DFT results

| compound | system | theory | remark | result |
|---|---|---|---|---|
| amorphous indium gallium zinc oxide with an atomic ratio of In:Ga:Zn = 2:3:1 | O atom (of a hydroxyl; neighbours In at 2.09 Å (which has 6 O), Ga at 2.15 Å (5 O), In at 2.29 Å (6 O); H at 0.978 Å; 0.98 Å from the defect) at interstitial H (charge +1; as a hydroxyl; nearest metals Ga at 2.5 Å, In at 2.6 Å, Ga at 2.7 Å, In at 2.9 Å and Ga at 2.9 Å) | LAK with a full core hole on r2SCAN geometries | such values missed their lab check; a learned potential made the glass | O K-edge absorption onset shift relative to the same atom without the defect 1.63 eV; centre-of-gravity shift of the O K-edge absorption spectrum with respect to the same atom in the defect-free cell 1.14 eV |
| amorphous indium gallium zinc oxide with an atomic ratio of In:Ga:Zn = 1:4:1 | O atom (of those within 4 Å) whose 1s level changes most at an O vacancy (charge +2) | r2SCAN with half a core hole | such values missed their lab check; a learned potential made the glass; most sites include a lasting rearrangement of the glass | shift in the O K-edge absorption threshold from that of the same atom with no defect, average of the 4 sites with bonds to 2 gallium and 1 zinc atoms -0.42 eV; edge-onset shift of the O K-edge X-ray absorption, same atom with versus without the defect, mean over 11 sites bonded to 3 Ga 0.00 eV; shift in the O K-edge absorption threshold from that of the same atom with no defect, average of the 3 sites with bonds to 1 gallium and 2 zinc atoms -0.18 eV; shift in the O K-edge absorption threshold from that of the same atom with no defect, average of the 3 sites with bonds to 2 indium and 2 gallium atoms -0.52 eV; shift in the O K-edge absorption threshold from that of the same atom with no defect, average of the 5 sites with bonds to 1 indium and 2 gallium atoms -0.29 eV; O K-edge XAS onset shift versus the same atom in the defect-free cell, averaged over 3 sites with 1 In, 1 Ga and 1 Zn neighbours -0.20 eV |
| amorphous indium-zinc oxide (2:1 In:Zn) | O atom (of a hydroxyl; neighbours In at 2.16 Å (which has 6 O), In at 2.17 Å (5 O), In at 2.33 Å (5 O); H at 0.990 Å; 0.99 Å from the defect) at interstitial H (charge +1; as a hydroxyl; nearest metals In at 2.6 Å, In at 2.6 Å, In at 2.7 Å, Zn at 2.8 Å and Zn at 2.9 Å) | r2SCAN with a full core hole | such values missed their lab check; a learned potential made the glass | O K-edge absorption onset shift relative to the same atom without the defect 2.15 eV; centre-of-gravity shift of the O K-edge absorption spectrum with respect to the same atom in the defect-free cell 1.00 eV |
| a-InGaZnO₄ (low density, 4.75 g/cc) | hydroxyl's O at interstitial H (charge +1) | r2SCAN with half a core hole | such values missed their lab check; a learned potential made the glass; some sites aren't minima in HSE06; some sites include a lasting rearrangement of the glass | shift in the O K-edge absorption threshold from that of the same atom with no defect, average of the 3 sites with bonds to 2 indium and 1 gallium atoms 1.92 eV; edge-onset shift of the O K-edge X-ray absorption, same atom with versus without the defect, mean over 3 sites bonded to 3 In 2.30 eV; shift in the O K-edge absorption threshold from that of the same atom with no defect, average of the 3 sites with bonds to 1 indium and 1 gallium atoms 2.22 eV; O K-edge XAS onset shift versus the same atom in the defect-free cell, averaged over 4 sites with 1 In, 1 Ga and 1 Zn neighbours 2.33 eV; shift in the O K-edge absorption threshold from that of the same atom with no defect, average of the 7 sites with bonds to 1 indium and 2 zinc atoms 2.19 eV |
| amorphous indium gallium zinc oxide with an atomic ratio of In:Ga:Zn = 3:2:1 | O atom (of a hydroxyl; neighbours Ga at 2.02 Å (which has 5 O), In at 2.17 Å (6 O), In at 2.21 Å (6 O); H at 0.994 Å; 0.99 Å from the defect) at interstitial H (charge +1; as a hydroxyl; nearest metals Ga at 2.4 Å, Ga at 2.6 Å, Ga at 2.6 Å, In at 2.6 Å and In at 2.9 Å) | LAK with a full core hole on r2SCAN geometries | such values missed their lab check; a learned potential made the glass | O K-edge absorption onset shift relative to the same atom without the defect 2.27 eV; centre-of-gravity shift of the O K-edge absorption spectrum with respect to the same atom in the defect-free cell 1.31 eV |
| amorphous indium-gallium oxide (2:1 In:Ga) | O atom (neighbours Ga at 1.91 Å (which has 4 O), Ga at 1.97 Å (5 O), In at 2.23 Å (5 O), In at 2.26 Å (5 O); 2.9 Å from the defect) at an O vacancy (charge +2; the missing O was bonded to 2 In and 1 Ga; nearest metals Ga at 1.8 Å, In at 2.5 Å, In at 2.6 Å, In at 2.9 Å and In at 3.4 Å) | LAK with a full core hole on r2SCAN geometries | such values missed their lab check; a learned potential made the glass; includes a lasting rearrangement of the glass | O K-edge absorption onset shift relative to the same atom without the defect -0.26 eV; centre-of-gravity shift of the O K-edge absorption spectrum with respect to the same atom in the defect-free cell 0.18 eV |
| amorphous In-Zn oxide (In:Zn = 5:1) | O atom (of a hydroxyl; neighbours In at 2.18 Å (which has 6 O), In at 2.29 Å (6 O), In at 2.56 Å (6 O); H at 0.975 Å; 0.97 Å from the defect) at interstitial H (charge +1; as a hydroxyl; nearest metals Zn at 2.5 Å, In at 2.6 Å, In at 2.7 Å, In at 2.9 Å and In at 3.1 Å) | LAK with a full core hole on r2SCAN geometries | such values missed their lab check; a learned potential made the glass | O K-edge absorption onset shift relative to the same atom without the defect 2.05 eV; centre-of-gravity shift of the O K-edge absorption spectrum with respect to the same atom in the defect-free cell 0.95 eV |
| amorphous In-Ga-Zn oxide (In:Ga:Zn = 4:2:3) | O atom (neighbours Ga at 2.04 Å (which has 5 O), Zn at 2.06 Å (4 O), In at 2.11 Å (4 O), In at 2.26 Å (6 O); 2.77 Å from the defect) at an O vacancy (charge +2; the missing O was bonded to 1 In, 1 Ga and 1 Zn; nearest metals In at 2.3 Å, Zn at 2.7 Å, Zn at 2.7 Å, Ga at 3.2 Å and Ga at 3.4 Å) | LAK with a full core hole on r2SCAN geometries | such values missed their lab check; a learned potential made the glass; includes a lasting rearrangement of the glass | O K-edge absorption onset shift relative to the same atom without the defect -1.42 eV; centre-of-gravity shift of the O K-edge absorption spectrum with respect to the same atom in the defect-free cell -0.22 eV |
| amorphous In-Ga-Zn oxide (In:Ga:Zn = 2:1:2) | O atom (neighbours Ga at 1.89 Å (which has 5 O), Zn at 1.90 Å (4 O), Zn at 1.91 Å (5 O); 3.95 Å from the defect) at an O vacancy (charge 0; the missing O was bonded to 1 In and 3 Zn; nearest metals Zn at 1.5 Å, In at 1.9 Å, Zn at 2.3 Å, Zn at 2.5 Å and Zn at 3.7 Å) | r2SCAN with a full core hole | such values missed their lab check; a learned potential made the glass | O K-edge absorption onset shift relative to the same atom without the defect 0.12 eV; centre-of-gravity shift of the O K-edge absorption spectrum with respect to the same atom in the defect-free cell 0.42 eV |
| amorphous indium gallium zinc oxide with an atomic ratio of In:Ga:Zn = 1:3:2 | O atom (neighbours Ga at 1.86 Å (which has 4 O), Ga at 2.04 Å (5 O), Zn at 2.14 Å (5 O), In at 2.41 Å (6 O); 2.33 Å from the defect) at an O vacancy (charge +2; the missing O was bonded to 2 Ga and 1 Zn; nearest metals Ga at 2.0 Å, Zn at 2.2 Å, Ga at 2.2 Å, Ga at 2.9 Å and Ga at 2.9 Å) | r2SCAN with half a core hole | such values missed their lab check; a learned potential made the glass | O K-edge absorption onset shift relative to the same atom without the defect 0.03 eV; centre-of-gravity shift of the O K-edge absorption spectrum with respect to the same atom in the defect-free cell -0.09 eV |
| amorphous Ga-Zn oxide (Ga:Zn = 5:1) | O atom (neighbours Ga at 1.89 Å (which has 4 O), Ga at 1.90 Å (4 O), Ga at 2.02 Å (5 O), Ga at 2.05 Å (5 O); 3.69 Å from the defect) at an O vacancy (charge +2; the missing O was bonded to 3 Ga; nearest metals Ga at 1.8 Å, Ga at 1.9 Å, Ga at 2.6 Å, Ga at 3.2 Å and Ga at 3.3 Å) | r2SCAN with a full core hole | such values missed their lab check; a learned potential made the glass; includes a lasting rearrangement of the glass | O K-edge absorption onset shift relative to the same atom without the defect 0.66 eV; centre-of-gravity shift of the O K-edge absorption spectrum with respect to the same atom in the defect-free cell -0.11 eV |
| amorphous In-Ga oxide (In:Ga = 3:1) | O atom (of a hydroxyl; neighbours In at 2.13 Å (which has 6 O), Ga at 2.20 Å (5 O), In at 2.25 Å (6 O); H at 0.974 Å; 0.97 Å from the defect) at interstitial H (charge +1; as a hydroxyl; nearest metals Ga at 2.2 Å, In at 2.6 Å, In at 2.6 Å, In at 2.7 Å and In at 2.7 Å) | r2SCAN with a full core hole | such values missed their lab check; a learned potential made the glass | O K-edge absorption onset shift relative to the same atom without the defect 1.97 eV; centre-of-gravity shift of the O K-edge absorption spectrum with respect to the same atom in the defect-free cell 1.16 eV |